{"compound": "Bi2ZnZrO6", "space_group": "R3", "system": "Sn on Bi's site, site 3a at 0 0 0.5", "method": "hybrid DFT (HSE06)", "charge-state transition level (+/-) referenced to the VBM [eV]": 2.52, "charge-state transition level (+/-) under the CBM [eV]": 1.74}
{"compound": "monoclinic RuSbTe(100)", "space_group": "P21", "system": "top layer SbTe, then 2 Ru", "method": "DFT (r2SCAN)", "surface energy γ [J m-2]": 0.87}
{"compound": "triclinic magnesium pyroborate", "system": "Ge at the B position (Ge_{B}), Wyckoff 2i, at 0.16 0.12 0.83 in direct coordinates", "method": "r2SCAN with HSE06 band edges", "remark": "further charges may be stable", "charge-state transition level (+/0) referenced to the VBM [eV]": 3.72, "charge-state transition level (+/0) under the CBM [eV]": 3.46, "charge-state transition level (0/-) referenced to the VBM [eV]": 3.80, "charge-state transition level (0/-) under the CBM [eV]": 3.38}
{"compound": "C2H9BKN", "space_group": "P21/c", "system": "H vacancy, site 4e at 0.1 0.54 0.23", "method": "r2SCAN+rVV10 with HSE06 band edges", "remark": "further charges may be stable", "number of unpaired electrons per defect of charge +1": 0.00, "number of unpaired electrons per defect of charge 0": 1, "number of unpaired electrons per defect of charge -1": 0.00}
{"compound": "monoclinic Cu2GaAlSe2S2(11-1)", "space_group": "C2", "system": "top layer Cu, then Se, from the bulk band edges", "method": "hybrid DFT (HSE06)", "EA [eV]": 3.53}
{"compound": "tetragonal Ba4Bi2O", "space_group": "I4mm", "system": "H interstitial (H_{i}), growth conditions giving the lowest defect formation energy", "method": "r2SCAN+rVV10 with HSE06 band edges", "formation energy in the +1 charge state with the Fermi level at the valence band maximum [eV]": 0.90, "formation energy in the -1 charge state with the Fermi level at the valence band maximum [eV]": 1.54}
{"compound": "monoclinic GeTa2O6", "space_group": "Cc", "system": "H interstitial (H_{i})", "method": "r2SCAN with HSE06 band edges", "charge-state transition level (+/-) referenced to the VBM [eV]": 2.59, "charge-state transition level (+/-) under the CBM [eV]": 0.71}
{"compound": "Mn6Ge2B", "space_group": "P-62m", "system": "dilute Ga solute", "method": "DFT (r2SCAN)", "remark": "it replaces Ge", "enthalpy of dissolution per solute atom at saturation [eV]": 0.27, "change in volume on solute incorporation [Å³ per solute atom]": 2.0, "magnetic moment m of the solute [μB]": -0.2}